Simulation summary

With TASK on r2SCAN geometries, we obtain for yttrium-doped P6₃mc ZnO with 1.39% substitution on the zinc sublattice (5.9×10²⁰ dopant atoms/cm³) (periodic neutral impurities, r2SCAN lattice of the undoped host, spin-orbit coupling neglected) (remark: not checked against measurements) a shift of the valence band edge on doping (aligned at the host's cores) of -0.013 eV, a spectral weight kept by the valence band edge of 96 %, a share of the valence band edge on Y of 0.0 %, a shift of the conduction band edge on doping (aligned at the host's cores) of -0.007 eV, a spectral weight kept by the conduction band edge of 98 % and a share of the conduction band edge on Y of 0.8 %.
With HSE06 on r2SCAN geometries, we obtain for an O atom (bonded to 1 Ga and 3 Zn; 2.91 Å from the defect) at interstitial H (charge -1; as a hydroxyl; nearest metals Zn at 2.2 Å, Zn at 2.4 Å, Zn at 2.5 Å, Zn at 2.6 Å and Zn at 2.7 Å) in amorphous Ga-Zn oxide (Ga:Zn = 1:2) (remark: such values missed their lab check; a learned potential made the glass; metals trap two of the electrons, and in HSE06 such forms are almost never as stable as charge +1; includes a lasting rearrangement of the glass) a quadrupole coupling C_Q of ¹⁷O of -2.80 MHz.
With r2SCAN+rVV10//rev-vdW-DF2, we obtain for Hf(HCl)Cp2NCl adsorbed on Hf/N-terminated HfN(100) (remark: the same calculation in rev-vdW-DF2 missed its lab check; some starts fell apart, so it may be short-lived) a formation energy (against Hf(s), CH4(g), HCl(g), NH3(g) and H2(g)) of 6.70 eV.
With r2SCAN, we obtain for an O atom (bonded to 3 In and 1 Zn; 3.24 Å from the defect) at an O vacancy (charge +2; the missing O was bonded to 3 In; nearest metals In at 1.9 Å, In at 2.2 Å, In at 2.5 Å, In at 3.0 Å and In at 3.2 Å) in a-In-Zn-O (cation ratio In:Zn = 2:1) (remark: such values missed their lab check; a learned potential made the glass) a quadrupole coupling C_Q of ¹⁷O of -2.15 MHz and a field-gradient asymmetry η of 0.51.
Calculations on an interstitial Ta atom in 4H-carborundum (4H phase, defects with charge +3, ignoring phonon scattering by free carriers, mean over crystal directions) with PBEsol (partly with r2SCAN force constants) + T-matrix and Boltzmann transport (remark: the same calculation in r2SCAN missed its lab check on dopants that give free carriers; the defect's scattering is probably a little low; from a small supercell, whose images affect the defect strongly) yield a threshold defect concentration (lowering the lattice thermal conductivity at 300 K by 10%) of 6.3e+17 cm⁻³ and a threshold defect concentration (lowering the lattice thermal conductivity at 300 K by 50%) of 1.5e+19 cm⁻³.
Calculations on an O atom (neighbours Ga at 1.90 Å (which has 4 O), Ga at 1.93 Å (4 O), Ga at 1.98 Å (4 O); 3.88 Å from the defect) at an O vacancy (charge +2; the missing O was bonded to 3 Ga; nearest metals Ga at 2.0 Å, Ga at 2.1 Å, Ga at 2.5 Å, In at 3.0 Å and Ga at 3.3 Å) in amorphous In-Ga oxide (In:Ga = 1:5) (1 eV broadening, energy scale calibrated to ZnO's measured peak) with r2SCAN with a full core hole (remark: such values missed their lab check; a learned potential made the glass) yield an onset of the O K-edge absorption (where the cross-section reaches 0.25 Mb) of 532.94 eV, a centroid of the O K-edge absorption (over 528 to 548 eV) of 538.54 eV, a peak energy of the O K-edge absorption (1st of 3 peaks) of 534.4 eV, a peak energy of the O K-edge absorption (2nd of 3 peaks) of 536.4 eV and a peak energy of the O K-edge absorption (3rd of 3 peaks) of 538.7 eV.
Calculations on N2 adsorbed on Rh(111) precovered with 1.9 (MeCp) per nm² (1.57 nm² cell) with rev-vdW-DF2 yield a net Bader charge on the adsorbate of -0.27 e, a work function change on adsorption of 0.15 eV and a highest harmonic wavenumber of the adsorbate of 2098 cm-1.
With r2SCAN with a full core hole, we obtain for an O atom (neighbours Zn at 1.92 Å (which has 4 O), In at 2.07 Å (4 O), In at 2.12 Å (4 O); 1.87 Å from the defect) at an O vacancy (charge +2; the missing O was bonded to 1 In, 1 Ga and 1 Zn; nearest metals Zn at 1.8 Å, In at 2.3 Å, Ga at 2.5 Å, Ga at 3.5 Å and In at 4.0 Å) in InGaZnO4 (amorphous, low density, 5.24 g/cm³) (remark: such values missed their lab check; a learned potential made the glass; includes a lasting rearrangement of the glass) a shift of the onset of the O K-edge absorption (relative to the same atom without the defect) of 0.80 eV and a shift of the centroid of the O K-edge absorption (relative to the same atom without the defect) of -0.34 eV.
Calculations on the reaction Mo(PhMe)2* → Mo(cyclo[C(CH2)CHCHCHCHCH])(PhMe)* + H* on Mo(110) precovered with 9.1 CO per nm² (surface cell area 1.75 nm²) with RPBE//rev-vdW-DF2 (remark: the reactant is unbound in this method, so this means little) yield an activation barrier from the adsorbed reactant of 0.36 eV.
Calculations on interstitial Cl in Ti [P63/mmc] (under 1 bar each of HCl and H2, if no compound forms) with r2SCAN (remark: not checked against measurements) yield a log10 of the solubility in Cl atoms per host atom (100 °C) of -9.6, a log10 of the solubility in Cl atoms per host atom (400 °C) of -7.7 and a log10 of the solubility in Cl atoms per host atom (800 °C) of -6.8.
Calculations on gaseous Cr(CO)4(PF3) (name: tetracarbonyl(trifluorophosphine)chromium) with ωB97M-V without VV10//ωB97X-D3(BJ) yield a dipole moment of 2.31 D.
With r2SCAN, we obtain for interstitial Ni in a-C:H (36 at.% H) (cell average, taking the minimum-energy configuration from each cell) (remark: not checked against measurements; the glass is a bond-switching model) a transition level above valence band (+1/0) of 0.10 eV and a transition level above valence band (0/-1) of 2.40 eV.